DFT results

HSE predicts that BaPbCoGe2 in I4mm, No. 107 has an elastic constant C33 of 120.8 GPa, an elastic constant C44 of 27.06 GPa, a Poisson's ratio (Voigt–Reuss–Hill average) of 0.294, a longitudinal sound velocity v_l (polycrystalline) of 3.769 km s⁻¹, a polycrystalline transverse sound velocity of 2.036 km s⁻¹ and a Debye temperature Θ_D from the average sound velocity of 240.8 K.

LDA predicts that Ga2SSe2 in P-3m1 has an elastic constant C33 of 36.73 GPa, an elastic constant C44 of 6.90 GPa and a Poisson's ratio (Voigt–Reuss–Hill average) of 0.332.

r²SCAN gives CsRbOsO4 in I-4, No. 82 an elastic constant C33 of 18.24 GPa, an elastic constant C44 of 1.29 GPa, a Poisson's ratio (Voigt–Reuss–Hill average) of 0.416, a longitudinal sound velocity v_l (polycrystalline) of 2.153 km s⁻¹, a polycrystalline transverse sound velocity of 0.815 km s⁻¹ and a Debye temperature Θ_D from the average sound velocity of 91.92 K.

GGA-PBEsol predicts that Ta2TiSiC4 in P3m1 has an elastic constant C33 of 231.1 GPa, an elastic constant C44 of 58.21 GPa, a Poisson's ratio (Voigt–Reuss–Hill average) of 0.361, a longitudinal sound velocity v_l (polycrystalline) of 5.951 km s⁻¹, a polycrystalline transverse sound velocity of 2.772 km s⁻¹ and a Debye temperature Θ_D from the average sound velocity of 398.4 K.

GGA-PBEsol predicts that ZnInSbSe in R3m, No. 160 has an elastic constant C33 of 89.56 GPa, an elastic constant C44 of 19.16 GPa, a Poisson's ratio (Voigt–Reuss–Hill average) of 0.315, a longitudinal sound velocity v_l (polycrystalline) of 3.663 km s⁻¹, a polycrystalline transverse sound velocity of 1.905 km s⁻¹ and a Debye temperature Θ_D from the average sound velocity of 207.1 K.

r²SCAN gives RbCdBiBr6 in P312, No. 149 (on the lattice of CsCdBiBr6) an elastic constant C33 of 8.36 GPa, an elastic constant C44 of 3.02 GPa, a Poisson's ratio (Voigt–Reuss–Hill average) of 0.301, a longitudinal sound velocity v_l (polycrystalline) of 1.881 km s⁻¹, a polycrystalline transverse sound velocity of 1.004 km s⁻¹ and a Debye temperature Θ_D from the average sound velocity of 96.09 K.

GGA-PBEsol predicts that Lu3Zn4Si2 in P-62m, No. 189 has an elastic constant C33 of 176.4 GPa, an elastic constant C44 of 94.41 GPa, a Poisson's ratio (Voigt–Reuss–Hill average) of 0.208, a longitudinal sound velocity v_l (polycrystalline) of 4.624 km s⁻¹, a polycrystalline transverse sound velocity of 2.807 km s⁻¹ and a Debye temperature Θ_D from the average sound velocity of 357.4 K.

vdW-DF3-opt1 gives BaAgSeF in P4/nmm, No. 129 an elastic constant C33 of 64.72 GPa, an elastic constant C44 of 32.69 GPa, a Poisson's ratio (Voigt–Reuss–Hill average) of 0.304, a longitudinal sound velocity v_l (polycrystalline) of 3.720 km s⁻¹, a polycrystalline transverse sound velocity of 1.972 km s⁻¹ and a Debye temperature Θ_D from the average sound velocity of 235.5 K.

r²SCAN predicts that Pt8Cu in I4/mmm, No. 139 has an elastic constant C33 of 335.5 GPa, an elastic constant C44 of 97.58 GPa, a Poisson's ratio (Voigt–Reuss–Hill average) of 0.362, a longitudinal sound velocity v_l (polycrystalline) of 4.272 km s⁻¹, a polycrystalline transverse sound velocity of 1.986 km s⁻¹ and a Debye temperature Θ_D from the average sound velocity of 270.6 K.

r²SCAN predicts that Sc4C3P in R-3m, No. 166 has an elastic constant C33 of 189.0 GPa, an elastic constant C44 of 78.18 GPa, a Poisson's ratio (Voigt–Reuss–Hill average) of 0.289, a longitudinal sound velocity v_l (polycrystalline) of 7.862 km s⁻¹, a polycrystalline transverse sound velocity of 4.285 km s⁻¹ and a Debye temperature Θ_D from the average sound velocity of 587.6 K.

HSE gives CsAcSe2 in P63/mmc, No. 194 (on the lattice of CsAcTe2) an elastic constant C33 of 24.62 GPa, an elastic constant C44 of 4.14 GPa, a Poisson's ratio (Voigt–Reuss–Hill average) of 0.195, a longitudinal sound velocity v_l (polycrystalline) of 2.265 km s⁻¹, a polycrystalline transverse sound velocity of 1.394 km s⁻¹ and a Debye temperature Θ_D from the average sound velocity of 127.5 K.

r²SCAN gives Ta2HfGe3C6 in P3m1, No. 156 an elastic constant C33 of 348.9 GPa, an elastic constant C44 of 45.43 GPa, a Poisson's ratio (Voigt–Reuss–Hill average) of 0.308, a longitudinal sound velocity v_l (polycrystalline) of 5.778 km s⁻¹, a polycrystalline transverse sound velocity of 3.043 km s⁻¹ and a Debye temperature Θ_D from the average sound velocity of 426.3 K.

LDA+SOC gives KLaCl4 in P4/mmm, No. 123 (on the lattice of KLaBr4) an elastic constant C33 of 22.14 GPa, an elastic constant C44 of 5.89 GPa and a Poisson's ratio (Voigt–Reuss–Hill average) of 0.211.

r²SCAN gives ordered TaW0.5Mo2.5 in I4/mmm, No. 139 an elastic constant C33 of 466.6 GPa, an elastic constant C44 of 99.24 GPa, a Poisson's ratio (Voigt–Reuss–Hill average) of 0.305, a longitudinal sound velocity v_l (polycrystalline) of 5.651 km s⁻¹, a polycrystalline transverse sound velocity of 2.995 km s⁻¹ and a Debye temperature Θ_D from the average sound velocity of 394.1 K.

r²SCAN gives NaTaF6 in P42/mcm an elastic constant C33 of 46.56 GPa, an elastic constant C44 of 1.85 GPa and a Poisson's ratio (Voigt–Reuss–Hill average) of 0.410.

r²SCAN predicts that HfPd9Sn2 in P4/mmm has an elastic constant C33 of 243.6 GPa, an elastic constant C44 of 83.85 GPa, a Poisson's ratio (Voigt–Reuss–Hill average) of 0.320, a longitudinal sound velocity v_l (polycrystalline) of 4.744 km s⁻¹, a polycrystalline transverse sound velocity of 2.441 km s⁻¹ and a Debye temperature Θ_D from the average sound velocity of 323.3 K.